Calculated properties

Crystal & Case & Functional & Remark & Isotropic part of the ⁷⁵As hyperfine interaction [MHz] & ⁷⁵As dipolar hyperfine coupling A$_{dip}$ (A∥ = A$_{iso}$ + 2A_dip) [MHz] \\
\hline
GaAs & point defect $\mathrm{Ir_{i}}$, charge +2, spin 1/2, about Cs symmetry, nucleus: As with 4 Ga at 2.45 to 2.46 Å, 6.19 Å from the atom with the most spin, mean of 2 alike & HSE06 hybrid DFT & the isotropic part lacks core polarization; in a test radical the isotropic part was over 25% off the all-electron value & 35.2 & 6.56 \\